| Formula | Space group | System | Functional | Calculated bandgap energy [eV] |
|---|---|---|---|---|
| Al1 Ca1 Cu1 Zn1 (11-20) surface | R3m | slab thickness = 8.5 Å | HSE06 | 0.00 |
| ZrTaRu | - | (110) film, about 11 Å thick | HSE06 | 0.00 |
| As1 S5 Zr4 | C2/m | - | TM | 0.00 |
| Hf3S4Te2 | C2/m | sheet, 2 layers | HSE06+D3(BJ) | 0.00 |